DFT results

compound & case & functional & remark & result \\
\hline
C interstitial at the coincidence-site interface between Si-terminated NiSi$_2$(111) and Ta-terminated WC-type TaN(0001) & area per solute 0.88 nm², supercell with 7:12 surface cells, rotation angle 10.9°, in-plane strains in TaN of -1% and -1% & RPBE & not checked against measurements; an idealized interface, with no sites tried inside the TaN & segregation energy from an interstitial site in bulk NiSi2 (negative if bound) (most stable site) -2.54 eV \\
the gas-phase dissociation Rh(SiH3)(CO)3⁺ → Rh(CO)3 + SiH3⁺ & - & ωB97M-V//ωB97X-D3(BJ) & not checked against measurements & dissociation energy at 0 K 2.82 eV \\
the reaction SiH3CH2CHCH2* → CH2CHCH2* + SiH3* on Ni/Si-terminated NiSi(111) & - & rev-vdW-DF2 & this method missed its lab check; a much lower path may exist & activation barrier from the adsorbed reactant 1.54 eV; energy of the transition state relative to the gas-phase reactant -0.19 eV \\
gas-phase dissociative ionization e⁻ + Ru(dmbd)(CO)2 → Ru(CO)2⁺ + dmbd + 2 e⁻ & dmbd: 2,3-dimethylbutadiene & r²SCAN-D4//ωB97X-D3(BJ) & not checked against measurements & thermochemical threshold energy at 0 K 10.45 eV \\
HF$_2$⁻-mediated Si–N bond breaking in the Si(NH$_2$)$_2$(OH)-NH$_2$ cluster model of silicon nitride in water & 3 additional explicit waters, etchant concentration 1 mol/L, associative mechanism, alternative to the lowest-energy path located & DLPNO-CCSD(T)/CBS//B3LYP-D4 plus ωB97M-V/SMD solvation & this method missed its lab check; ωB97M-V's Si-N barriers are far below those from measured etch rates & Gibbs energy barrier at 25 °C (largest rise from the reactants or any minimum reached first) 42.7 kJ/mol \\
HNMe2 adsorbed on amorphous SiO2 with 2.1 OSiMe3 and 2.1 OH per nm² & adsorbed without dissociation, 0.69/nm² & RPBE-D3//r²SCAN+rVV10 & not checked against measurements; distant slab atoms move, so it may depend on the cell's size; one small patch, and a learned potential made the glass; the surface is metastable, as it has a lower form & adsorption energy (negative if bound) -0.83 eV \\
one additional H atom incorporated in an amorphous WSi$_2$ matrix & mean of the supercells, without zero-point correction & PBEsol on rescaled r²SCAN geometries & not checked against measurements; a cell of the glass isn't fully settled; the chain of hops may not join up in DFT; for H in metallic glasses such barriers are mostly above the measured ones; a learned potential made the glass & activation energy of permeation (per atom, from H2 gas) 0.83 eV; activation energy of diffusion 0.97 eV \\
reduced-density amorphous InGaZnO$_4$ (ρ = 4.75 g cm⁻³) & Ga atom (bonded to 4 O; 3.27 Å from the defect) at an O vacancy (charge +2; the missing O was bonded to 1 In, 1 Ga and 1 Zn; nearest metals Zn at 1.7 Å, In at 2.3 Å, Ga at 2.3 Å, Ga at 3.3 Å and Zn at 3.5 Å) & LAK on r²SCAN geometries & such values missed their lab check; a learned potential made the glass & quadrupole coupling C_Q of ⁷¹Ga 21.3 MHz \\